DFT results

Q: What does DFT-r2SCAN give for monoclinic scandium hafnium tantalum carbide ScHf2Ta3C6 [C2/m]?
A: The net magnetic moment μ is 0.00 Bohr magnetons per atom.

Task: estimate the DFT-r2SCAN result for Rb3Y2ScSe3S3 [C2/m].
Answer: net magnetic moment μ 0.00 Bohr magnetons per atom